We ran MACE-MPA-0 (machine-learned potential) on monoclinic WMoN₂ (space group Cc) (-3% biaxial strain in the (001) plane, other dimensions held) (remark: doubtful) and found that its energy relative to the unstrained cell is 67.94 meV/atom and its mean in-plane stress, positive in tension is -40.28 GPa.

We ran DFT-PBE on rhombohedral PbCdSeTe (space group R3m) (-2.4% biaxial strain in the (10-10) plane) and found that its energy relative to the unstrained cell is 7.620 meV/atom and its mean in-plane stress, positive in tension is -1.689 GPa.

When monoclinic SnSi₂O₆ (space group C2) (+1.5% uniaxial strain along [100]) is calculated with rigid-ion Morse (force field), the energy relative to the unstrained cell is 0.477 meV/atom and the uniaxial stress, positive in tension is 0.774 GPa.

We ran PET-OMat-S (machine-learned potential) on trigonal Ga₃AlN₄ (space group P3m1) (+2.4% biaxial strain in the (10-10) plane) and found that its energy relative to the unstrained cell is 14.95 meV/atom and its mean in-plane stress, positive in tension is 8.435 GPa.